Simulation summary

* CoAl₁₅Ge₁₆O₄₈ [P312, trigonal]: r²SCAN energy of formation -2.40 eV/atom